DFT results

crystal, symmetry, system, theory, remark, result, expt.
SbScSe2Te, "R3m, No. 160", "two-dimensional crystal, 3L", PBE+D3(BJ), -, theoretical Eg 0.0 eV, -
Ga2NbSc (110), "P4/mmm, No. 123", slab thickness = 8.2 Å, PBE, doubtful: it includes the strain energy of another functional's geometry, γ_surf 1.1 J/m^2, -
ordered GaTe0.5Se0.5, "P3m1, No. 156", "two-dimensional crystal, 4L", PBE+D3(BJ), doubtful, electron affinity (EA) 5.0 eV, -
Co7Si6Zr4, "Im-3m, No. 229", -, PBEsol, -, heat of formation -0.9 eV/atom, -
strontium disilicide (001), "P4_332, No. 212", slab thickness = 6.5 Å, r2SCAN, -, work function Φ 3.4 eV, -
ZrOs, Pm-3m, "(110) surface, 7.0 Å film", PET-MAD-S 1.6 (machine-learned potential), -, γ_surf 2.6 J/m^2, -
Sc3AlN, Pm-3m, "Sb substituting for Al, 1 in 7", SevenNet-l3i5 (machine-learned potential), -, substitution energy -1.2 eV, -
In6STe5, -, two-dimensional crystal, LDA, doubtful, electron affinity (EA) 4.3 eV, -
iron, "I4/mmm, No. 139", "neutral O_i, 32-atom host supercell, chemical potentials taken from the elemental phases", PBE, -, formation energy E_f -0.1 eV, -
InMg4Sb, "R-3m, No. 166", -, PBEsol, -, N(E) within ~0.4 eV of EF 0.225 states/eV per atom, -
zirconia (100), "P4_2/nmc, No. 137", slab thickness = 5.4 Å, PBE, -, γ_surf 1.6 J/m^2, "ZrO2 (tetragonal, P42/nmc): mean surface energy = 0.9 J/m² (powder, nanostructure, surface enthalpy, nanocrystalline, area from XRD crystallite size, oxide melt solution calorimetry)"
Ge4SiSn, "P3m1, No. 156", "P_Sn, substitution level 1/4", PBE, doubtful, N(E) within ~0.4 eV of EF 0.145 states/eV per atom, -
sodium thallide (001), "Fd-3m, No. 227", slab thickness = 15.0 Å, PBEsol, -, γ_surf 0.4 J/m^2, -
CaV2O6, C2/m, "(010) surface, 3.7 Å film", PBE, -, mean nearest-neighbor separation 1.761 Å; slab thickness d between the centres of the outermost atoms 2.498 Å; shortest interatomic distance 1.668 Å, -
yttrium orthoaluminate (11-20), "R-3c, No. 167", slab thickness = 10.5 Å, SevenNet-0 (machine-learned potential), -, γ_surf 1.2 J/m^2, -
Mg2Cu, Fddd, "(010) surface, 6.7 Å film", EAM (force field), -, γ_surf 0.7 J/m^2, -
AgLiS, Cmcm, -, PBE+D3, -, theoretical Eg (direct) 2.039 eV, -
Cd3HgMg2Te6, "C2, No. 5", -, PBE+D3(BJ), doubtful: it includes the strain energy of another functional's geometry, heat of formation -0.5 eV/atom, -
AlGa2O6Sc, "R3, No. 146", "neutral Va_Ga (site 1 of 2), cell size N_atoms = 40", mBJ, -, total magnetization of the cell 3 μ_B; maximum atom-resolved spin moment 0.749 μ_B, -
CoFeTe2, "P-4m2, No. 115", "two-dimensional crystal, 1-layer slab", LDA, doubtful, work function Φ 4.2 eV, -
MoN4Nb2Ti, "P3m1, No. 156", -, r2SCAN, -, N(E) within ~0.4 eV of EF 0.388 states/eV per atom, -
ordered LiGa0.5Al0.5O2, "C222_1, No. 20", "Ti_Al, dopant: Ti, 25%", RPBE, doubtful, total magnetization of the cell 0.926 μ_B, -
BaLi4N2 (110), "I4_1/amd, No. 141", slab thickness = 4.1 Å, PBE, -, work function Φ 2.8 eV, -
zinc-blende Si0.5Ge0.5, "F-43m, No. 216", -, PET-OMat-S (machine-learned potential), -, average volume per atom 22 Å³/atom, -
ordered Sc0.5Al0.5Hf0.5Zr1.5N, "P3m1, No. 156", -, PBEsol, -, N(E) within ~0.4 eV of EF 0.670 states/eV per atom; mixing energy relative to ScHf4AlN2 and ScZr4AlN2 in the P-6m2 structure 2.135 meV per atom, -
wurtzite zinc selenide (11-20), -, slab thickness = 11.9 Å, PBE+D3(BJ), -, electron affinity (EA) 3.7 eV, "ZnSe (cubic, F-43m): electron affinity = 4.09 eV"
GeLi2PbS4, "I-42m, No. 121", -, PBEsol, -, average volume per atom 20 Å³/atom, -
cubic cobalt hexafluorozirconate, "Fm-3m, No. 225", "Sc_Zr, substitution level 1/4", optB88-vdW, -, N(E) within ~0.4 eV of EF 0.499 states/eV per atom; spin polarization P close to the Fermi level -99.99 %; total magnetization of the cell 13 μ_B; maximum atom-resolved spin moment 2.851 μ_B, -
CNbTi (11-20), "P3m1, No. 156", slab thickness = 7.6 Å, PET-OMAD-S (machine-learned potential), -, γ_surf 3.0 J/m^2, -
ClFSr (11-20), "P6_3/mmc, No. 194", slab thickness = 8.2 Å, HSE06@PBE, -, electron affinity (EA) 1.2 eV, -
germanium monosulfide, -, two-dimensional crystal, PBE0@PBE, -, theoretical Eg 3.2 eV, -
copper, -, "(0001)-oriented slab, approx. thickness 13 Å, Rh instead of the outermost Cu", PBE, -, work function Φ 5.4 eV, -